compound & case & method & remark & number of free electrons per dopant atom & calculated undoped band-gap energy Eg0 [eV] \\
\hline
selenium-doped GaAlAs2 (P-4m2) with [Se_As] = 1.4×10²¹ cm⁻³ (6.25% of that sublattice) & non-SOC calculation, ordered alloy host at its undoped r2SCAN lattice constants, periodic neutral impurity array & HSE06 on r2SCAN geometries & not checked against measurements & 1 & 1.824 \\